(101)-oriented CoCrTi2As2 surface (space group P21/m) by r2SCAN+rVV10 -> WF 4.13 eV
Mn2MoTi (space group Fm-3m), double counting: fixed, bands: r2scan, kelvin: 600 by r2SCAN+DMFT at 600 K with a fixed double counting, paramagnetic -> charge gap of the paramagnetic DMFT solution 0.0 eV, DMFT mass enhancement 1.16, Sommerfeld coefficient γ per formula unit from DMFT 3.2 mJ/(mol K²), max. long-lived local moment m_z (DMFT, PM phase) 0.09 Bohr magnetons, largest DMFT instantaneous local moment m_inst along the spin quantisation axis 1.75 Bohr magnetons
LiCuTe (space group F-43m) by HSEsol -> enthalpy of formation -0.64 eV per atom
Fe2AgNaS4 (space group Pc) by r²SCAN -> V/N 23.2 A^3/atom
RhIn3Fe3MnO12 (space group P63/mmc) by r2SCAN+U -> V/N 11.5 A^3/atom
Ge3S5 (space group P21/c) by r2SCAN+rVV10 -> V/N 24.0 A^3/atom
Fe3LaCaO7 (space group P21) by r²SCAN -> calculated minimum direct band gap 2.25 eV
Al8Co4Sc (space group I4/mmm) by r²SCAN -> V/N 13.7 A^3/atom
LiCoMnO4 (space group P4122) by r2SCAN+U -> calculated minimum direct band gap 2.26 eV
AlIn2 (space group P4/nmm) by r²SCAN -> total magnetic moment per atom 0.00 μ_B/atom
CrAgGe2 (space group Cmmm) by r²SCAN -> density 6.66 g/cm^3, energy above the lowest-energy combination of other phases 45 meV atom⁻¹, E_coh 3.49 eV per atom, D(E_F) 0.13 per eV per atom
MnFeIn2O6 (space group Ibca) by r2SCAN+U (remark: the magnetic order is undecided) -> total magnetic moment per atom 0.00 μ_B/atom
copper cobalt germanium sulfide (space group I-42m) by HSEsol -> total magnetic moment per atom 0.00 μ_B/atom
LiNbFe2P2 (space group P21/m) by r²SCAN -> enthalpy of formation -0.65 eV per atom
(11-20)-oriented NiCoGe surface (space group P63/mmc) by r²SCAN -> E_surf 1.31 J m-2
MnTaSi2 (space group Cmcm) by r²SCAN -> total magnetic moment per atom 0.00 μ_B/atom